At the DFT-PBEsol level, a (11$\bar{2}$0)-cut slab of VTiC$_{2}$ (≈7-Å-thick layer, indices in the ordered crystal's lattice basis) shows a mean density of states in a window of roughly ±0.2 eV centred on E$_{F}$ of 0.552 states/eV per atom, a spin polarisation near the Fermi level of 40.30 % and a maximum atom-resolved spin moment of 0.653 Bohr magnetons.
At the MACE-MPA-0 (machine-learned potential) level, Sb substituting for S (site 1 of 2) in Zn$_{5}$HgS$_{4}$Te$_{2}$ [No. 146] (on 1 of 8 sublattice sites) shows an energy of substitution of 1.8 eV.
According to DFT-PBEsol, Pt$_{2}$Ta [No. 139] has a softest optical mode frequency at q = 0 (negative if unstable) of 112.0 1/cm.
According to r²SCAN+rVV10, a neutral Br vacancy in NbCl$_{2}$BrI [No. 71] (30 atoms per supercell) has a computed maximum gap around the Fermi energy of 0.650 eV and a computed E$_{LUMO}$ − E$_{HOMO}$ of 0.000 eV.
At the DFT-r2SCAN level, Sc substituting for Co in delafossite PdCoO2 [R-3m] (1 in 7) shows a cell parameter a of 2.860 angstrom, a lattice parameter c of 17.88 angstrom, a ⟨d$_{NN}$⟩ (dopant site, 6-fold coordination) of 2.049 angstrom and a per-atom volume change ΔV/V$_{0}$ of 3.179 %.
At the DFT-PBEsol level, Zr$_{3}$Fe$_{2}$Si$_{4}$ [No. 12] shows a formation energy of -0.9 eV/atom.
At the BEEF-vdW level, the (010) surface plane of W$_{2}$K$_{2}$O$_{7}$ [No. 14] (20.6 Å thick film) (remark: doubtful: it includes the strain energy of another functional's geometry) shows a surface energy per unit area of 0.3 J/m².
According to DFT-r2SCAN, Ca substituting for Cu in stannite SnCdCu$_{2}$Se$_{4}$ [No. 121] (on 1 of 8 sublattice sites) has a cell parameter a of 5.922 angstrom, a lattice parameter c of 11.68 angstrom, a ⟨d$_{NN}$⟩ (dopant site, 4-fold coordination) of 2.788 angstrom and a per-atom volume change ΔV/V$_{0}$ of 4.280 %.
According to DFT-HSE06, Al$_{2}$Cu$_{2}$PtPd$_{3}$ [No. 42] has a formation energy of -0.8 eV/atom.
According to DFT-PBEsol, the (110) surface plane of BiSn$_{2}$Ga [No. 122] (4.5 Å thick film) has a surface energy per unit area of 0.4 J/m².
According to DFT-HSE06, Ag substituting for Ru in Cu$_{2}$CoRu [No. 123] (on 1 of 9 sublattice sites) (remark: doubtful) has a total magnetic moment per cell of 30.2 Bohr magnetons.
At the BLYP level, the (11-20) surface of Pt3Pd2Zn4 [P-3m1] (6.4 Å film) shows a mean density of states in a window of roughly ±0.2 eV centred on E$_{F}$ of 0.347 states/eV per atom.
At the DFT-PBEsol level, a neutral Y vacancy (next to 1 As, 2 P and 3 Se) in Y4AsPSe2 [P2/m] (32-atom cell, from the pure elements) shows an E$_{form}$ of 3.2 eV.
At the r²SCAN+D3(BJ) level, ordered Zr$_{0.5}$Ti$_{0.5}$I$_{2}$ [No. 8] shows a cell volume per atom of 31 Å³/atom.
At the PET-OMAD-S (machine-learned potential) level, WV$_{2}$TiSi$_{2}$ [No. 6] shows a K$_{0}$ of 176 GPa.
According to DFT-r2SCAN, Au13Cu3 [Amm2] has a mean density of states in a window of roughly ±0.4 eV centred on E$_{F}$ of 0.279 states/eV per atom.
At the DFT-HSE06 level, AgPdYMg [No. 216] shows a computed energy band gap of 0.0 eV.
According to DFT-PBEsol, the (110) surface plane of GaCuHfSc [No. 216] (6.9 Å thick film) has a surface energy per unit area of 1.6 J/m².
At the DFT (LDA) level, a sheet of SiSe2 [P-4m2] (3 layers) shows an electron affinity (EA) of 3.7 eV.
At the MACE-MPA-0 (machine-learned potential) level, Cu$_{2}$PtCo [No. 119] shows a softest optical mode frequency at q = 0 (negative if unstable) of 119.5 1/cm.
At the MACE-MPA-0 (machine-learned potential) level, BaAuSn [P63/mmc] (remark: without LO-TO splitting) shows an ω$_{max}$(Γ) of 122 1/cm.
According to r²SCAN-L, In$_{6}$NiCuPd$_{4}$ [No. 139] (remark: doubtful: it includes the strain energy of another functional's geometry) has a ΔE$_{mix}$ vs. P4/mmm Pd$_{2}$CuIn$_{3}$ and P4/mmm Pd$_{2}$NiIn$_{3}$ of -0.308 meV per atom.
According to DFT-PBEsol, CrPd2Ag [P4/mmm] has a magnetic moment of 0.8 μB per atom.
According to DFT-PBEsol, AgSeF5 [Cc] has a formation energy of -1.5 eV/atom.
According to DFT-r2SCAN, neutral In on the Hf site in InAuHf [No. 139] (30 atoms per supercell) has an avg. 1NN radial relaxation around the defect (+ outward, − inward) of 0.005 angstrom and a displacement d$_{max}$ of the most displaced host atom of 0.079 angstrom.
At the DFT-PBEsol level, In$_{2}$SrGe$_{2}$O$_{8}$ [No. 147] shows a formation energy of -1.8 eV/atom.
At the GAM level, a neutral Pd vacancy (13-fold site) in MgPd5Zn2 [I4/mmm] (32-atom cell, from the pure elements) (remark: doubtful: it includes the strain energy of another functional's geometry) shows an E$_{form}$ of 1.8 eV.
At the MACE-MPA-0 (machine-learned potential) level, Ta substituting for Hf in Ga$_{9}$Hf$_{2}$Mg [No. 123] (on 1 of 8 sublattice sites) shows an energy of substitution of 1.3 eV.
According to DFT-r2SCAN, P substituting for Te (next to 3 Mn and 1 Pd) in PdMnTe$_{2}$ [No. 160] (on 1 of 14 sublattice sites) has a mean density of states in a window of roughly ±0.4 eV centred on E$_{F}$ of 0.473 states/eV per atom, a spin polarisation near the Fermi level of 22.98 %, a total magnetic moment per cell of 25.51 Bohr magnetons and a maximum atom-resolved spin moment of 4.158 Bohr magnetons.
At the DFT-r2SCAN level, Pt$_{4}$As$_{7}$N [No. 146] (remark: doubtful: it includes the strain energy of another functional's geometry) shows a ΔE$_{mix}$ vs. Pa$\bar{3}$ PtN$_{2}$ and Pa$\bar{3}$ PtAs$_{2}$ of 150.7 meV per atom.
According to MS-B86bl, neutral Y on the Pt site (site 4 of 4) in Pt$_{8}$Y$_{3}$Ca [No. 156] (36 atoms per supercell) has a mean density of states in a window of roughly ±0.4 eV centred on E$_{F}$ of 0.587 states/eV per atom.
According to DFT-HSE06, a (001) film of NiAu2 (about 13 Å thick, with Pd for the outermost Au) has a magnetic moment of 0.3 μB per atom.